Computed values

| Crystal | Space group | System | Method | Remark | Result |
|---|---|---|---|---|---|
| Ca3YRhO6 | R-3c | at 300 K | r2SCAN meta-GGA | - | lattice thermal conductivity 3.5 W/(m K); isotopically pure lattice thermal conductivity 3.5 W/(m K); lattice thermal conductivity in 100 nm grains 3.0 W/(m K); lattice thermal diffusivity 1.3 mm²/s; isochoric heat capacity 2.66 MJ/(m³ K); heat capacity weighted anharmonic linewidth percent of frequency 2.7 |
| Zr3O3N2 | Cmc21 | - | r2SCAN meta-GGA | - | vibrational free energy (50 K) 69 meV/atom; vibrational free energy (100 K) 68 meV/atom; vibrational free energy (200 K) 60 meV/atom; vibrational free energy (298 K) 44 meV/atom; vibrational free energy (600 K) -38 meV/atom; vibrational free energy (1000 K) -202 meV/atom |
| tetragonal SrZnBi₂ | I4/mmm, tetragonal | electron transport | HSE06+SOC | - | Seebeck coefficient at 600 K (doping 1e+18 per cm³) -33 μV/K; Seebeck coefficient at 600 K (doping 1e+19 per cm³) -35 μV/K; Seebeck coefficient at 600 K (doping 1e+20 per cm³) -52 μV/K; Seebeck coefficient at 600 K (doping 1e+21 per cm³) -78 μV/K |
| rhombohedral NiCO₃ | R3̄c, rhombohedral | T = 600 K | r2SCAN+U | - | lattice thermal conductivity 6.9 W/(m K); isotopically pure lattice thermal conductivity 6.9 W/(m K); lattice thermal conductivity in 100 nm grains 5.7 W/(m K); lattice thermal diffusivity 1.8 mm²/s; isochoric heat capacity 3.77 MJ/(m³ K); heat capacity weighted anharmonic linewidth percent of frequency 2.3 |
| Ca5Al6O14 | Cmc21 | - | r2SCAN meta-GGA | - | strongest infrared line 751 cm-1; strongest infrared line's intensity 2113 km/mol; total infrared intensity 15747 km/mol; highest polar longitudinal frequency 945 cm-1 |
| tetragonal ZnGa₂S₄ | P4̄2m, tetragonal | T = 600 K | r2SCAN meta-GGA | - | lattice thermal conductivity within one 100 nm grain (a) 4.7 W/(m K); lattice thermal conductivity within one 100 nm grain (b) 4.7 W/(m K); lattice thermal conductivity within one 100 nm grain (c) 3.4 W/(m K) |
| triclinic LiTaO₃ | P1̄, triclinic | - | r2SCAN meta-GGA | - | strongest infrared line 341 cm-1; strongest infrared line's intensity 1207 km/mol; total infrared intensity 4709 km/mol; highest polar longitudinal frequency 809 cm-1 |
| monoclinic Ag₂InGaTe₂Se₂ | C2, monoclinic | - | r2SCAN+SOC | The undoped crystal's own electrons and holes change the coefficient by 10 μV/K or more up to 10¹⁸ per cm³ at 600 K and up to 10¹⁹ at 900 K, and the second set's often at heavier doping and lower temperature too. Those values, of which some even have their sign reversed, hang on the gap, and on giving electrons and holes the same relaxation time. r2SCAN usually makes a gap too narrow. HSE06 gives these bands a gap of 0.99 eV | undoped Seebeck coefficient with scattering by density of states (300 K) -907 μV/K; undoped Seebeck coefficient with scattering by density of states (600 K) -447 μV/K; undoped Seebeck coefficient with scattering by density of states (900 K) -287 μV/K |
| HgCd2Te3 | Cc | - | HSE06+SOC | - | undoped Seebeck coefficient (600 K) -439 μV/K; undoped Seebeck coefficient (900 K) -284 μV/K |
| trigonal CaMg₂Sb₂ | P3̄m1, trigonal | - | r2SCAN+rVV10 | - | percent change of axes for 1 percent of volume (a) 0.30; percent change of axes for 1 percent of volume (c) 0.40 |
| monoclinic LaYCrN₄ | P2₁/m, monoclinic | electron transport | HSE06+SOC | - | Seebeck coefficient at 300 K (doping 1e+18 per cm³) -616 μV/K; Seebeck coefficient at 300 K (doping 1e+19 per cm³) -418 μV/K; Seebeck coefficient at 300 K (doping 1e+20 per cm³) -222 μV/K; Seebeck coefficient at 300 K (doping 1e+21 per cm³) -51 μV/K |
| tetragonal Rb₂HgO₂ | I4/mmm, tetragonal | - | r2SCAN meta-GGA | - | mean phonon frequency (Rb) 84 cm-1; mean phonon frequency (Hg) 85 cm-1; mean phonon frequency (O) 328 cm-1 |
| monoclinic Ba₅Cr₅O₁₄ | C2/m, monoclinic | - | r2SCAN+U | - | calculated band gap 0.21 eV |
| triclinic Bi₄Nb₂O₁₁ | P1̄, triclinic | - | r2SCAN meta-GGA | without LO-TO splitting | top optical phonon 871 cm⁻¹ |
| cubic Ca₄As₂Se | Fd3̄m, cubic | - | r2SCAN+rVV10 | - | highest phonon frequency 260 cm-1; highest longitudinal phonon frequency at gamma 260 cm-1; mean phonon frequency 155 cm-1; Debye temperature of the mean phonon frequency 297 K; widest phonon gap 0 cm-1; zero point energy 28.8 meV/atom |
| orthorhombic SrGeOS₂ | P2₁2₁2₁, orthorhombic | - | r2SCAN meta-GGA | without LO-TO splitting | top optical phonon 821 cm⁻¹ |